{"formula": "Cu2NiSiO5", "sg": "C2/m, No. 12", "xc": "r2SCAN+U", "second-order elastic constant C11 [GPa]": 218, "second-order elastic constant C12 [GPa]": 117, "second-order elastic constant C13 [GPa]": 91.9, "second-order elastic constant C22 [GPa]": 201, "second-order elastic constant C23 [GPa]": 96.6, "second-order elastic constant C33 [GPa]": 235}